Computed values

Task: estimate the r2SCAN + SOC result for orthorhombic InScS3 (No. 36).
Answer: undoped conductivity over relaxation time (900 K) 4.1e-05 ×10¹⁸ per Ω m s

Q: What does r2SCAN + SOC give for tetragonal Al2Cu2PdCoTi2 (No. 115)?
A: The magnetic anisotropy constant is 0.011 MJ/m³ and the magnetic anisotropy energy is 0.0075 meV per magnetic atom.